Simulation summary

| formula | space group | case | theory | remark | result |
|---|---|---|---|---|---|
| hydrogen interstitial defect in a-Ga-Zn-O, Ga/Zn = 1/2 | - | avg. of 7 sites, 1 Ga + 1 Zn around the O of the OH group | HSE | a learned potential made the glass; not checked against measurements | smallest single-jump barrier for the proton to move to another O, charge +1 0.68 eV |
| [Ta(O2)2(OH)2(H2O)]⁻ anion in water | - | distorted pentagonal bipyramidal, singlet, ligand bound by 4 O; ligand, in any protonation state: peroxide | ωB97M-V/SMD//B3LYP-D4 with no outer waters | - | highest occupied orbital eigenvalue ε_H -9.110 eV; orbital energy of the possibly diffuse LUMO 0.859 eV; ΔG_solv (implicit solvent) -337.9 kJ/mol; magnitude of the dipole moment with the center of mass as origin 7.53 D |
| clean (110) surface of molybdenum | - | GaCl3 adsorbed on a full inhibitor layer of (dimethylamino)trimethylsilane (bound by SiMe3(NMe2) → SiC5H14N* + ½ H2; 2.0 per nm²), 1.54 nm² supercell | rev-vdW-DF2//r²SCAN+rVV10 | not checked against measurements | adsorption energy of the intact molecule, negative when bound -1.86 eV |
| a-InGaZnO4 | - | Ga atom (bonded to 4 O; 3.60 Å from the defect) at interstitial H (charge +1; as a hydroxyl; nearest metals Zn at 2.2 Å, In at 2.5 Å, In at 2.6 Å, Ga at 2.6 Å and In at 2.7 Å) | r²SCAN | such values missed their lab check; a learned potential made the glass | C_Q(⁷¹Ga) -8.5 MHz; quadrupolar asymmetry parameter η_Q 0.70 |
| Pt | Fm-3m | oxygen in an interstitial position (O_i), in 1 bar H2O + 1 bar H2, provided no compound precipitates | RPBE on rescaled r²SCAN geometries | the same calculation in r2SCAN missed its lab check on heats of solution; run without spin, though r2SCAN would give the crystal moments | common logarithm of the equilibrium O-to-host atom ratio in solid solution at 100 °C -55.9; common logarithm of the equilibrium O-to-host atom ratio in solid solution at 400 °C -31.9; common logarithm of the equilibrium O-to-host atom ratio in solid solution at 800 °C -20.6 |
| clean Si(001)-2x1 | - | reaction Si2H6(g) → Si2H5* + H* (dissociative adsorption) at neighbouring atoms of two dimers in one row (bare Si and bare Si), 2.36 nm² surface cell | transition-state theory on r²SCAN+rVV10 | this method missed its lab check on barriers | log10 of the rate constant in s⁻¹ from the adsorbed state at 800 °C 11.0; log10 of the rate constant in s⁻¹ from the adsorbed state at 1000 °C 11.1 |
| decomposition of surface-bound CH2C(C)NCHC to surface-bound CHC(C)NCHC and hydrogen adatom on Ni(111) | - | - | harmonic transition-state theory on r²SCAN+rVV10//rev-vdW-DF2 | the same calculation in rev-vdW-DF2 missed its lab check on barriers | decadic logarithm of the forward rate coefficient in s⁻¹ at 200 °C 6.7; decadic logarithm of the forward rate coefficient in s⁻¹ at 300 °C 7.9; decadic logarithm of the forward rate coefficient in s⁻¹ at 400 °C 8.7; base-10 logarithm of the per-site reverse rate constant in s⁻¹ at 300 °C and unit coverages 8.6 |
| clean Ge(100) p(2×2) with asymmetric dimers | - | etch step (*Ge)2(*GeCl)GeCl → (*Ge)2GeCl2 + *Ge (Cl moving from its neighbour; once the site has reacted with 1 Cl2), 1.28 nm² surface cell | r²SCAN+rVV10 | - | germanium-chlorine distance in the transition-state geometry, for the bond that forms 2.31 Å; Ge-Cl separation at the saddle point (bond broken in the reaction) 2.80 Å; lower bound on the magnitude of the transition-state imaginary frequency 53 1/cm |